DFT results

Al3InP2Sb2 (space group Cm) was studied in HSE06 hybrid DFT, where its calculated band gap equals 1.14 eV.

Within LAK, BaPtAu4 (space group Cmmm) (at 2 GPa) is found to have a calculated band gap of 0.00 eV.

Within rSCAN, trigonal AlSiCN (space group P3m1) (uniaxial strain ε = -0.8% along [11-20]) is found to have a calculated band gap of 3.82 eV.

Within r2SCAN meta-GGA, trigonal Ga2AlP3 (space group P3m1) (ε_biax = +2% in the (0001) plane, all other strains zero) is found to have a calculated band gap of 1.86 eV.

rhombohedral PtNi2Ge4 (space group R-3m) was studied in HSE06 hybrid DFT, where its calculated band gap equals 0.00 eV.

Within HSEsol, monoclinic PtAu2 (space group C2/m) is found to have a calculated band gap of 0.00 eV.

Within HISS, Sc4HfCu (space group P4/mmm) (on the lattice of Sc4HfAg) is found to have a calculated band gap of 0.00 eV.

Within HSE06 hybrid DFT, monoclinic AgAuNi10 (space group C2/m) (remark: doubtful: the cell isn't fully relaxed) is found to have a calculated band gap of 0.00 eV.